According to DFT-r2SCAN, the (010) surface of Ni3AgSn2Bi (Cm) (8.3 Å film) has an E_vac − EF of 4.42 eV.

At the DFT-PBEsol level, BaCuSbSe3 (P21/m) shows an electron band mass of 0.25 m_0.

At the DFT (LDA) level, the (010) surface plane of Si3CSn2 (No. 8) (7.7 Å thick film) shows a D(E) averaged from about 0.2 eV below to about 0.2 eV above EF of 0.457 states/eV per atom.

At the DFT-PBEsol level, Ni-site C (C_Ni) in NiAl2O4 (nickel(II) aluminate) (No. 141) (site fraction 1/4) shows a length of lattice vector c of 8.119 Å, a mean distance between the dopant and its 4 nearest neighbours of 1.895 Å and a per-atom volume change ΔV/V0 of 1.612 %.